Simulation summary

Q: What does HSE06//r2SCAN+rVV10 give for the removal of one surface atom as LaBr3(g) on restructured, hydroxylated h-La2O3(0001) surface bearing OH, after OH-to-Br exchange at 5.0 sites per nm² (1.20 nm² cell) (remark: not checked against measurements; a rebuilt layer, which a real surface needn't reach; an upper bound)?
A: The removal energy (at the easiest site found, with any ligands taken from the surface) is 5.10 eV.

Task: estimate the rev-vdW-DF2//r2SCAN+rVV10 result for the removal of one surface atom as SiCl(g) on initially bare Si(111)-(2×2) adatom–rest-atom surface after adsorption of 3.9 HCl per nm² (1.53 nm² cell) (remark: not checked against measurements; a rebuilt layer, which a real surface needn't reach; an upper bound).
Answer: removal energy (at the easiest site found, with any ligands taken from the surface) 5.84 eV

Task: estimate the HSE06//r2SCAN+rVV10 result for the removal of one surface atom as GeH2(g) on Ge(110), with one H on each top Ge atom, after adsorbing 8.8 H per nm² (1.36 nm² cell) (remark: not checked against measurements; a rebuilt layer, which a real surface needn't reach; an upper bound).
Answer: removal energy (at the easiest site found, with any ligands taken from the surface) 1.98 eV

Task: estimate the RPBE//r2SCAN+rVV10 result for the removal of one surface atom as ZrO2(g) on initially bare ZrN(100), after replacing 2.4 N per nm² by 2 O each (0.84 nm² cell) (remark: not checked against measurements; a rebuilt layer, which a real surface needn't reach; an upper bound).
Answer: removal energy (at the easiest site found, with any ligands taken from the surface) 5.11 eV

Q: What does HSE06//r2SCAN+rVV10 give for the removal of one surface atom as H2O(g) on initially bare WO3(001) (monoclinic phase) + 5.5 HF/nm² adsorbed (1.08 nm² cell) (remark: not checked against measurements; an upper bound)?
A: The removal energy (at the easiest site found, with any ligands taken from the surface) is 1.02 eV.

Task: estimate the r2SCAN+rVV10 result for the removal of one surface atom as SiCl4(g) on rearranged form of bare β-Si3N4(0001), after adsorbing 9.3 Cl per nm² (1.50 nm² cell) (remark: not checked against measurements; a rebuilt layer, which a real surface needn't reach; an upper bound).
Answer: removal energy (at the easiest site found, with any ligands taken from the surface) 1.67 eV

Task: estimate the r2SCAN+rVV10 result for the removal of one surface atom as GeCl(g) on initially bare Si0.5Ge0.5(100)-p(2×2) with buckled dimers after adsorption of 6.5 Cl per nm² (1.23 nm² cell) (remark: not checked against measurements; an upper bound; one random arrangement of the alloy).
Answer: removal energy (at the easiest site found, with any ligands taken from the surface) 5.09 eV

Q: What does RPBE//r2SCAN+rVV10 give for the removal of one surface atom as GaF3(g) on GaN(0001) carrying 0.75 F per outermost Ga atom, with 1.9 N/nm² each replaced by 3 F (1.05 nm² cell) (remark: not checked against measurements; an upper bound; the polar slab has an unscreened field)?
A: The removal energy (at the easiest site found, with any ligands taken from the surface) is 2.50 eV.

Q: What does RPBE//r2SCAN+rVV10 give for the removal of one surface atom as WF6(g) on initially clean W(100) after adsorption of 30.0 F atoms per nm² (0.80 nm² cell) (remark: not checked against measurements; a rebuilt layer, which a real surface needn't reach; an upper bound; r2SCAN+rVV10's magnetism here may be an artefact)?
A: The removal energy (at the easiest site found, with any ligands taken from the surface) is -0.57 eV.

Task: estimate the r2SCAN+rVV10 result for the removal of one surface atom as CH4(g) on 4H-polytype SiC(000-1) with a single H on each top C atom, after it has adsorbed 4.1 H per nm² (0.98 nm² cell) (remark: not checked against measurements; a rebuilt layer, which a real surface needn't reach; an upper bound; on the hexagonally stacked one of this polytype's two terraces).
Answer: removal energy (at the easiest site found, with any ligands taken from the surface) 2.23 eV

Task: estimate the r2SCAN+rVV10 result for the removal of one surface atom as H2O(g) on fluorinated monoclinic HfO2(001) with 7.6 bridging F/nm², after adsorption of 7.6 HF/nm² (1.05 nm² cell) (remark: not checked against measurements; a rebuilt layer, which a real surface needn't reach; an upper bound; the starting surface has a lower form).
Answer: removal energy (at the easiest site found, with any ligands taken from the surface) 1.15 eV

Task: estimate the r2SCAN+rVV10 result for the removal of one surface atom as SiS(g) on rearranged bare-surface C54-TiSi2(001) with 7.7 S atoms per nm² adsorbed (1.57 nm² cell) (remark: not checked against measurements; a rebuilt layer, which a real surface needn't reach; an upper bound).
Answer: removal energy (at the easiest site found, with any ligands taken from the surface) 3.30 eV